compound & symmetry & case & functional & remark & mean density of states in a window of roughly ±0.4 eV centred on E_F [states/eV per atom] \\
\hline
WRh3 & P63/mmc & La on the W site (La_W), 1 of 6 replaced & vdW-DF3-opt1 & - & 0.735 \\
MoNi5 & F-43m & W substituting for Mo, 1 in 4 & HSE06 & - & 0.602 \\
YbHg2 & P6/mmm & - & r2SCAN & doubtful: the average over energy may be far from the value at the Fermi level itself, and can even change the other way & 3.811 \\
AgCuSn & F-43m & - & r2SCAN & - & 0.355 \\